Simulation summary

Crystal & Symmetry & Method & Elastic stiffness constant C$_{11}$ [GPa] & Elastic stiffness constant C$_{12}$ [GPa] & Elastic stiffness constant C$_{13}$ [GPa] & Elastic stiffness constant C$_{33}$ [GPa] & Elastic stiffness constant C$_{44}$ [GPa] & Elastic stiffness constant C$_{15}$ [GPa] \\
\hline
NiSrBaF$_{6}$ & P$\bar{3}$1c & r²SCAN+U & 89.9 & 55.4 & 47.8 & 52.4 & 31.3 & 7.5 \\